Simulation summary

Compound, System, Functional, Remark, Result
adsorbed CH2CH(CH2)O on Rh(211), -, optB88-vdW//rev-vdW-DF2, the same calculation in rev-vdW-DF2 missed its lab check, "formation energy relative to CH4(g), H2O(g) and H2(g) 2.71 eV"
F interstitial in an amorphous Ga-Zn mixed oxide (Ga:Zn = 1:2 by moles of metal), "site of a twofold-coordinated fluoride anion at charge -1, F–Zn distances of 2.03 and 2.16 Å, Fermi energy at the conduction band edge, with respect to ½F2", r²SCAN, a learned potential made the glass; not checked against measurements; one site in one model, formation energy in charge state -1 -3.15 eV
Al(CH3)Cl adsorbed on Al-terminated RuAl(100), -, r2SCAN+rVV10//rev-vdW-DF2, the same calculation in rev-vdW-DF2 missed its lab check, "formation energy referenced to solid Al and gas-phase CH4, HCl and H2 -1.31 eV"
single F-for-O substitution in an amorphous InGaZnO4 model obtained by cooling at 270 K ps⁻¹, "n-type limit (EF at the CBM), chemical potentials set by ½F2 and ½O2, original first shell of the O site: Ga at 1.82 Å, In at 2.13 and 2.18 Å", DD-PBE0, a learned potential made the glass; not checked against measurements; one site in one model, formation energy in charge state +1 -0.81 eV; formation energy in charge state -1 -0.54 eV
adsorbed CH3CH(CH2)OH on Ru(0001), -, optB88-vdW//rev-vdW-DF2, the same calculation in rev-vdW-DF2 missed its lab check, "formation energy relative to CH4(g), H2O(g) and H2(g) 1.62 eV"
Ti(N(CH3)2)3(NH2)Cp adsorbed on N/Ti-terminated TiN(100), -, optB88-vdW//rev-vdW-DF2, "the same calculation in rev-vdW-DF2 missed its lab check; some starts fell apart, so it may be short-lived", "formation energy referenced to solid Ti and gas-phase CH4, NH3 and H2 7.07 eV"
atomic O adsorbed on Ni/Si-terminated NiSi(010) (axes b < a < c), -, r2SCAN+rVV10//rev-vdW-DF2, the same calculation in rev-vdW-DF2 missed its lab check, "E_f (vs. H2O(g), H2(g)) -1.33 eV"
H interstitial in an amorphous In-Ga mixed oxide (In:Ga = 1:5 by moles of metal), "mean across sites, EF at CBM, reservoir ½H2", HSE06 (relaxed in HSE06), a learned potential made the glass; not checked against measurements, formation energy in charge state +1 -0.14 eV; E_form at charge -1 (only hydride sites included at charge -1) 0.79 eV
CH2C on the Ru/Si-terminated CsCl-type RuSi(110) surface, -, rev-vdW-DF2, this method missed its lab check, "E_f (vs. CH4(g), H2(g)) 2.17 eV"
BO adsorbed on W(110), -, optB88-vdW//rev-vdW-DF2, the same calculation in rev-vdW-DF2 missed its lab check, "formation energy relative to BH3(g), H2O(g) and H2(g) -2.58 eV"
F on O's site in amorphous In-Ga-Zn oxide (In:Ga:Zn = 4:2:3), "at an O site originally bonded to Ga at 1.80 Å, Zn at 1.89 Å, In at 2.14 Å, Fermi level at the conduction band minimum, against ½F2 and ½O2", HSE, "a learned potential made the glass; not checked against measurements; one site in one model; the ion has left its site, so it's more like an interstitial near a neutral vacancy", formation energy in charge state -1 0.70 eV
Ta(NH2)(HI)I3/ε-TaN(10-11) (N-terminated surface), -, RPBE//rev-vdW-DF2, "the same calculation in rev-vdW-DF2 missed its lab check; some starts fell apart, so it may be short-lived", "formation energy referenced to solid Ta and gas-phase HI, NH3 and H2 -5.03 eV"
SiHCl2 on Si-terminated tetragonal MoSi2(112) with 16.9 preadsorbed Si atoms/nm², surface cell area 1.24 nm², r2SCAN+rVV10//rev-vdW-DF2, the same calculation in rev-vdW-DF2 missed its lab check on clean surfaces; the surface itself rearranges; the layer rearranges into a lower form than its reference; the layer has a lower arrangement that the search missed, "formation energy relative to HCl(g), SiH4(g) and H2(g) -2.79 eV"
Mo((CH3)3CN)Cl2(ads) on Mo(110), -, r2SCAN+rVV10//rev-vdW-DF2, "the same calculation in rev-vdW-DF2 missed its lab check; a bond is so stretched that an adsorbate may be little more than its pieces; some starts fell apart, so it may be short-lived", "formation energy E_f with respect to solid molybdenum and gaseous CH4, NH3, HCl and H2 -1.43 eV"
F interstitial in 1:2:1 (In:Ga:Zn) amorphous In-Ga-Zn oxide, "fluoride site at q = -1, bond lengths F–Zn 2.05 and 2.14 Å, F–In 2.38 Å, EF at the CBM, relative to ½F2", r²SCAN, a learned potential made the glass; not checked against measurements; one site in one model, formation energy in charge state -1 -3.23 eV
Cl_O in amorphous In-Ga-Zn-O (In:Ga:Zn = 5:1:3), "O site with d(O–Zn) = 1.99, 2.12 Å and d(O–In) = 2.08, 2.19 Å in the defect-free cell, εF at CBM, μ = ½E(Cl2) and ½E(O2)", HISS, a learned potential made the glass; not checked against measurements; one site in one model; may include the glass's own relaxation; includes a lasting rearrangement of the glass, formation energy in charge state -1 3.59 eV
CuO(acac) adsorbed on Cu(111), acac: acetylacetonate, rev-vdW-DF2, this method missed its lab check, "formation energy referenced to solid Cu and gas-phase CH4, H2O and H2 5.74 eV"
substitutional chlorine impurity (Cl_O) in an amorphous oxide of In and Ga in the atomic ratio 3:1, "O site originally coordinated by Ga (1.97 Å) and three In (2.12, 2.19, 2.32 Å), EF at the CBM, referenced to ½Cl2 and ½O2", HISS, a learned potential made the glass; not checked against measurements; one site in one model, formation energy in charge state +1 2.26 eV
atomic Si adsorbed on Si-terminated C54-TiSi2(111) precovered with 8.8 Si per nm², surface cell area 1.36 nm², RPBE//rev-vdW-DF2, the same calculation in rev-vdW-DF2 missed its lab check on clean surfaces, "E_f (vs. SiH4(g), H2(g)) 0.62 eV"
Sc(cyclo[C(CH2)CHCHCHCH])(MeCp) adsorbed on Sc/Si-terminated ScSi(010) (axes c < a < b), -, optB88-vdW//rev-vdW-DF2, the same calculation in rev-vdW-DF2 missed its lab check, formation energy w.r.t. Sc(s) + CH4(g) + H2(g) 8.74 eV
molecule of O2 occupying an interstice in an amorphous oxide of Ga and Zn in the atomic ratio 2:1, "located by a void, where at net charge 0 it sits as triplet molecular O2, one end forming a 2.44 Å Zn–O bond and the other O free of metal bonds, electron chemical potential at the CBM, referred to gaseous O2", r²SCAN, "a learned potential made the glass; not checked against measurements, and a related check on crystals missed; without dispersion; one site in one model", formation energy in charge state 0 0.29 eV; formation energy in charge state -1 -0.32 eV; formation energy in charge state -2 -0.81 eV
interstitial O2 in amorphous InGaZnO_x (In:Ga:Zn = 3:2:1), "located by a void, where at net charge 0 it sits as triplet molecular O2, one end forming a 2.50 Å In–O bond and the other O free of metal bonds, electron chemical potential at the CBM, referred to gaseous O2", DD-PBE0, "a learned potential made the glass; not checked against measurements, and a related check on crystals missed; without dispersion; one site in one model", formation energy in charge state 0 1.71 eV; formation energy in charge state -1 0.23 eV; formation energy in charge state -2 -0.58 eV
CHCHCC adsorbed on Si-terminated CoSi2(111), -, rev-vdW-DF2, this method missed its lab check, "E_f (vs. CH4(g), H2(g)) 6.00 eV"
N on O's site in amorphous In-Ga-Zn oxide (In:Ga:Zn = 3:1:2), "at an O site originally bonded to Ga at 1.85 Å, Zn at 2.02 Å, Zn at 2.05 Å, In at 2.11 Å, Fermi level at the conduction band minimum, against ½N2 and ½O2", HISS, "a learned potential made the glass; not checked against measurements, and a related check on crystals missed; one site in one model", formation energy in charge state -1 3.97 eV